At the r2SCAN meta-GGA level, Ta2MnFe3 in P63/mmc shows a Mn quadrupolar coupling constant C_Q (absolute value) of 10.5 MHz, a position of the highest-frequency peak in the manganese NQR spectrum of 3.14 MHz, an electric field gradient (EFG) V_zz at iron nuclei of -4.52 ×10²¹ V/m² and an EFG asymmetry parameter η at the Fe site of 0.38.

At the r2SCAN+rVV10 level, C7H12AlBCl6N2 in P21 shows an electron density-of-states effective mass of 16 m_e, a N_c at 300 K of 1.6e+21 per cm³, an energy difference between the first and second conduction bands of 0.00 eV, a hole eff. mass of 46 m_e, a density of states effective mass of holes of 19 m_e and a N_v at 300 K of 2e+21 per cm³.

At the r2SCAN meta-GGA level, TiSnGeO6 in P-31c shows a Ge–O nearest-neighbor distance of 1.89 Å, a Ti–O nearest-neighbor distance of 1.95 Å and a Sn–O nearest-neighbor distance of 2.09 Å.

According to r2SCAN meta-GGA, Ta4FeRh in #124 has an electric field gradient (EFG) V_zz at rhodium nuclei of -4.82 ×10²¹ V/m² and an EFG asymmetry parameter η at the Rh site of 0.00.

At the r2SCAN meta-GGA level, ScNb2Ni9 in #123 shows a bulk modulus B of 201 GPa.

At the r2SCAN+U+rVV10 level, HgCoBr4 in #112 shows an effective mass of electrons of 0.31 m_e.

According to r2SCAN+rVV10, Sr(OH)I·4H2O in #2 has a hole effective mass m_h* at 15° from the b* axis of 0.74 m_e and a m_h* (15° from a) of 8.5 m_e.

According to HSE06 hybrid DFT, Na3LiMo2O8·6H2O in #161 has a calculated minimum direct band gap of 6.26 eV and a calculated E_g (with SOC) of 6.25 eV.

At the r2SCAN+rVV10 level, CeCmBr6 in #38 shows an average net Bader charge per Ce atom of 1.96 e, a mean net Bader charge per curium atom of 1.95 e and an average net Bader charge per Br atom of -0.65 e.

According to r2SCAN meta-GGA, TaRhGe in #62 has a ratio of absorption cross-section to particle volume for a small sphere suspended in water at wavelengths of 400 to 700 nm of 12 μm²/μm³ and a ratio of absorption cross-section to particle volume for a small sphere suspended in water at wavelengths of 700 to 1350 nm of 3.2 μm²/μm³.

At the r2SCAN shifted to the HSE06 gap level, SrTiSi2O7 in #5 shows a direct absorption onset at α = 1 μm⁻¹ of 4.77 eV, a calculated optical absorption onset relative to E_g of 0.10 eV, a direct absorption onset at α = 10 μm⁻¹ of 4.97 eV, an absorption coefficient at 589 nm from direct transitions of 0.00 per μm and an ideal PCE at 0.5 μm absorber thickness (direct transitions only) of 0.0 %.

At the r2SCAN meta-GGA level, HfPd5Pt6 in #10 shows a L* of 86, a CIE a* of -1, a b* coordinate in CIELAB colour space of 6 and a CIELAB chroma C* of 6.

According to r2SCAN+U, Ag2CoPdF6 in #2 has a net magnetization of 0.00 μ_B/atom.

According to r2SCAN + SOC, NaLa5S8 in I-4 has a spin-orbit split-off energy of 0.16 eV, a valence-band spin splitting of 0.00 meV and a magnitude of the conduction-band spin splitting of 0.00 meV.

At the r2SCAN meta-GGA level, CaAg2MgF6 in P21/c shows a dE_g/dP of 6.5 meV/GPa, a calculated dE_g/d ln V of -0.53 eV, a calculated change in the smallest direct energy gap per unit volumetric strain of -0.65 eV and a bulk modulus −V(∂P/∂V) of 81.8 GPa.

At the r2SCAN meta-GGA level, Ti5MoBi2 in I4/mmm shows an electron occupation of the 6p subshell per bismuth atom of 3.7 and a band center ε_6p − E_F of occupied Bi states of -3.86 eV.

At the r2SCAN+rVV10 level, Cs2Ag2Br5 in #123 shows a spectral reflectance R(λ) at 450 nm of 7 %, a spectral reflectance R(λ) at 550 nm of 5 %, a spectral reflectance R(λ) at 633 nm of 7 % and a spectral reflectance R(λ) at 650 nm of 8 %.

At the r2SCAN meta-GGA level, HfZr5Zn6 in #65 shows a Bader volume averaged over Hf sites of 17.1 Å3, a Bader volume averaged over Zr sites of 16.8 Å3 and a Bader volume averaged over Zn sites of 19.6 Å3.

At the r2SCAN meta-GGA level, Sc3Fe2Ge7 in #65 shows a Fe–Ge nearest-neighbor distance of 2.25 Å and a Sc–Ge nearest-neighbor distance of 2.90 Å.

According to r2SCAN meta-GGA, SmIrIn2 in #63 has an ε_2^inter(0.5 eV) of 45, an ε_2^inter(0.75 eV) of 28, an ε_2^inter(1 eV) of 27, an ε_2^inter(1.25 eV) of 19, an ε_2^inter(1.5 eV) of 18 and an ε_2^inter(2 eV) of 19.

At the r2SCAN+rVV10 level, YCu2Sb2O4S2 in #139 shows an electric field gradient (EFG) V_zz at yttrium nuclei of -4.73 ×10²¹ V/m², an EFG asymmetry parameter η at the Y site of 0.00, an electric field gradient (EFG) V_zz at copper nuclei of 2.78 ×10²¹ V/m², an EFG asymmetry parameter η at the Cu site of 0.00, a Cu quadrupolar coupling constant C_Q (absolute value) of 14.8 MHz and a position of the highest-frequency peak in the copper NQR spectrum of 7.40 MHz.

At the r2SCAN meta-GGA level, Ba2MgGa4Ge3 in #115 shows a formation energy of -0.39 eV per atom.

At the r2SCAN meta-GGA level, Mg3Hf2Zr2 in #65 shows a spectral reflectance R(λ) at 450 nm of 63 %, a spectral reflectance R(λ) at 550 nm of 68 %, a spectral reflectance R(λ) at 633 nm of 68 % and a spectral reflectance R(λ) at 650 nm of 68 %.

At the r2SCAN meta-GGA level, Li3TmAs2 in #164 shows an electron occupation of the 5d subshell per thulium atom of 2.0, an electron occupation of the 4s subshell per arsenic atom of 1.6, an occupied As 4s band centre relative to the VBM of -10.65 eV, an electron occupation of the 4p subshell per arsenic atom of 4.5 and an occupied As 4p band centre relative to the VBM of -2.57 eV.

At the r2SCAN shifted to the HSE06 gap level, RbV3O6(SeO3)2 in #173 shows a refractive index n (λ → ∞) of 2.09, an optical permittivity ε_opt of 4.38, a refractive index at 589 nm of 2.17, a double refraction at long wavelengths of 0.275, a Δn at 589 nm of 0.308 and a ν_d of 19.

At the r2SCAN meta-GGA level, CBrF3 in P21/c shows a r²SCAN energy gap without spin-orbit interaction of 5.40 eV.

At the r2SCAN+rVV10 level, Ta2PdS6 in #12 shows a bulk/shear modulus ratio of 1.77, a longitudinal sound velocity of 3.70 km/s, a shear wave velocity of 2.10 km/s, an average speed of sound of 2.34 km/s, a Debye temperature (Θ_D) of 258 K and a lower limit of lattice thermal conductivity of 0.61 W m-1 K-1.

According to HSE06 hybrid DFT, TlICl5 in #15 has a calculated band gap of 0.00 eV.

At the r2SCAN meta-GGA level, Sc3Zr3Al2 in #47 shows an electron occupation of the 3d subshell per scandium atom of 1.8, a band center ε_3d − E_F of occupied Sc states of -1.25 eV, an electron occupation of the 4d subshell per zirconium atom of 3.2, a band center ε_4d − E_F of occupied Zr states of -1.33 eV, an electron occupation of the 3p subshell per aluminum atom of 2.6 and a band center ε_3p − E_F of occupied Al states of -2.05 eV.

At the r2SCAN+rVV10 level, C6HN2OS4 in #43 shows a ħω_p (intraband, unscreened) of 0.65 eV, a minimum Drude plasma frequency over polarization directions of 0.32 eV, a lowest plasmon frequency of 0.58 eV, a width of the transparent window on the high-energy side of the plasmon of 1.02 eV, a total solar absorptance of an opaque surface of 76 % and a VLT (10 nm film) of 76 %.

At the r2SCAN meta-GGA level, TlTm2CuS4 in Cmcm (remark: 4f levels left out) shows a calculated band gap of 1.14 eV.

According to r2SCAN meta-GGA, BaPtSn in #198 has a density of states at the Fermi energy including spin-orbit interaction of 0.20 per eV per atom.